Compound  Symmetry  Functional  Remark  Formation energy referenced to the C2 phases of KCrAs₂S₇ and KCrSb₂S₇ [meV atom⁻¹]
KCrSbAsS₇  P1  PBEsol0  doubtful: it includes the strain energy of another functional's geometry  2.994